DFT results

At the HISS level, Se on O's site in β-Ga2O3 in C2/m (on the O site with 3 Ga neighbours at a mean 1.91 Å, net spin 0 μB at charge +2 and 1 μB at charge +1) (remark: a lower electronic state was found; one charge is never the lowest (negative U); one vibration describes it poorly; such barriers missed their lab check, and real ones can be far lower) shows a non-radiative electron-capture barrier by Marcus theory, starting from charge state +2 of 0.00 eV. At the HSE06 hybrid DFT level, Va<sub>O</sub>–Mg<sub>Hf</sub> in baddeleyite-type HfO<sub>2</sub> (3-fold Hf-coordinated O site, mean distance 2.08 Å, total magnetic moment 1 μB for q = +1 and 0 μB for q = 0) (remark: one charge is never the lowest (negative U); from an extrapolated curve; such barriers missed their lab check, and real ones can be far lower) shows a non-radiative electron-capture barrier by Marcus theory, starting from charge state +1 of 2.44 eV. At the HSE06 hybrid DFT level, Tc<sub>Zr</sub> in baddeleyite (ZrO<sub>2</sub>) (total magnetization (μB): 2 for q = -3, 1 for q = -4, metastable minimum for q = -3) (remark: one charge is never the lowest (negative U); the carrier changes its orbital on the way; one vibration describes it poorly; such barriers missed their lab check, and real ones can be far lower) shows a non-radiative electron-capture barrier by Marcus theory, starting from charge state -3 of 0.11 eV. At the HSE06 hybrid DFT level, C<sub>O</sub> in α-Al<sub>2</sub>O<sub>3</sub> in R-3c (total magnetization (μB): 0 for q = +6, 1 for q = +5, metastable minimum for q = +5) (remark: it has rearranged away from the named sites; one charge is never the lowest (negative U); the same atoms are lower as another defect; an unsure charge correction; such barriers missed their lab check, and real ones can be far lower) shows a non-radiative electron-capture barrier by Marcus theory, starting from charge state +6 of 1.85 eV, an E<sub>b</sub>,p (classical, CC diagram, q = +5 before capture) of 0.11 eV and an activation barrier for capture of a hole at charge +5, Marcus model of 0.08 eV.